Calculations on an O atom (bonded to 1 In and 2 Ga; 3.28 Å from the defect) at interstitial H (charge -1; as a hydroxyl; nearest metals Ga at 2.5 Å, In at 2.6 Å, In at 2.9 Å, Ga at 2.9 Å and In at 3.0 Å) in low-density amorphous InGaZnO4 (5.24 g/cm³) with r²SCAN (remark: not checked against measurements; a learned potential made the glass; metals trap two of the electrons, and in HSE06 such forms are almost never as stable as charge +1; includes a lasting rearrangement of the glass; without the cell's charged background, about 0.2 eV higher per unit of positive charge; with the core hole its sign may differ) yield an initial-state chemical shift of the O 1s binding energy from its mean in the defect-free film of 0.43 eV and a ΔEB(O 1s, initial state) with respect to the same site in the defect-free cell of 0.03 eV.